Calculated properties

BiSbTe2Br2 (space group #6) | HSE06+D3 | mean distance from the Br site to its 3 nearest neighbours 3.063 Å
LaSc2Br3At6 (space group Cm) | r2SCAN+D3(BJ) | mean distance from the Br site to its 3 nearest neighbours 2.916 Å
CaGeBr4 (space group C2/m) | r2SCAN+rVV10 | mean distance from the Br site to its 3 nearest neighbours 2.852 Å